Simulation summary

BaAuLiGe2 in I-4m2, No. 119 by DFT-PBEsol -> ΔEf -0.6 eV atom⁻¹
NbMnPtAl in F-43m by DFT-PBEsol -> ΔEf -0.4 eV atom⁻¹
LaMnSiN in P4/nmm by hybrid DFT (HSE06) (remark: doubtful: it includes the strain energy of another functional's geometry) -> ΔEf -0.7 eV atom⁻¹
Ru2Mn in P-3m1, No. 164 by DFT-PBEsol (remark: not the ground state) -> ΔEf 0.3 eV atom⁻¹
TmAgSe2 in P-421m, No. 113 by SevenNet-0 (machine-learned potential) -> ΔEf -1.2 eV atom⁻¹
CoAgCuAl in Pmmm, No. 47 by RPA@r2SCAN (remark: doubtful: a missing or small moment may come from starting with too little spin, or none) -> ΔEf 0.0 eV atom⁻¹
Bi2SbGaSe6 in R3m by rVV10 -> ΔEf -0.3 eV atom⁻¹
BeHg3TeSe3 in Cm by DFT (r2SCAN) (remark: doubtful: it includes the strain energy of another functional's geometry) -> ΔEf -0.3 eV atom⁻¹
Cu2PbAs2 in I-42d, No. 122 by hybrid DFT (HSE06) (remark: doubtful: it includes the strain energy of another functional's geometry) -> ΔEf 0.2 eV atom⁻¹
TlPtAsO6 in P312, No. 149 by DFT-PBEsol -> ΔEf -1.0 eV atom⁻¹
Mo6RhPd in Pm-3, No. 200 by rev-vdW-DF2 (remark: doubtful: it includes the strain energy of another functional's geometry) -> ΔEf 0.0 eV atom⁻¹
gallium bismuthide in P2/m, No. 10 by DFT-PBEsol -> ΔEf 0.1 eV atom⁻¹
MgMn3SeSTe2 in Cm by DFT-PBEsol -> ΔEf -0.3 eV atom⁻¹
AuSnSb in F-43m, No. 216 by hybrid DFT (HSE06) (remark: doubtful: it includes the strain energy of another functional's geometry) -> ΔEf 0.0 eV atom⁻¹
Ba2PbS3 in P-3m1, No. 164 by WC -> ΔEf -1.7 eV atom⁻¹
AsSe2 in R-3m, No. 166 by RPA@r2SCAN -> ΔEf 0.0 eV atom⁻¹